Task: estimate the HSE06 result for a nearest-neighbor Al_Si–V_N pair in β-silicon nitride (charge -1, spin 1/2, on the N site with 3 Si at a mean 1.73 Å, about Cs symmetry, nucleus: N with 3 Si at 1.73 to 1.76 Å, 3.6 Å from the atom with the most spin, mean of 2 alike).
Answer: ¹⁴N isotropic hyperfine coupling constant 8.73 MHz, ¹⁴N dipolar HFCC A_dip (A∥ = A_iso + 2A_dip) 0.80 MHz, e²Qq/h (¹⁴N) -2.36 MHz, EFG asymmetry (V_xx − V_yy)/V_zz 0.18, local spin population from Voronoi analysis 0.015 electrons and s-projected spin magnetization within the atom's PAW sphere 0.003 electrons

Q: What does r2SCAN on HSE06 geometries give for a Cu_Ga center in GaN (gallium nitride) (charge 0, spin 1, about Cs symmetry, nucleus: N with 3 Ga at 1.95 to 1.96 Å and 1 Cu at 1.99 Å, 1.99 Å from the atom with the most spin, mean of 2 alike) (remark: in a test radical the isotropic part was over 25% off the all-electron value)?
A: The ¹⁴N isotropic hyperfine coupling constant is 18.7 MHz and the ¹⁴N dipolar HFCC A_dip (A∥ = A_iso + 2A_dip) is 6.88 MHz.

Task: estimate the DD-PBE0 on HSE06 geometries result for B on Al's site next to a vacancy of Al in wurtzite AlN in P63mc (charge 0, spin 3/2, about C1 symmetry, nucleus: N with 3 Al at 1.86 to 1.88 Å, 3.76 Å from the atom with the most spin).
Answer: ¹⁴N isotropic hyperfine coupling constant 10.0 MHz, ¹⁴N dipolar HFCC A_dip (A∥ = A_iso + 2A_dip) 10.5 MHz, e²Qq/h (¹⁴N) 4.57 MHz and local spin population from Voronoi analysis 0.683 electrons

Task: estimate the r2SCAN on HSE06 geometries result for B on Si's site next to a vacancy of O in Si2N2O in Cmc21 (charge 0, spin 1/2, about C1 symmetry, nucleus: N with 3 Si at 1.71 to 1.74 Å, 1.74 Å from the atom with the most spin) (remark: in a test radical the isotropic part was over 25% off the all-electron value).
Answer: ¹⁴N isotropic hyperfine coupling constant 32.7 MHz and ¹⁴N dipolar HFCC A_dip (A∥ = A_iso + 2A_dip) 3.40 MHz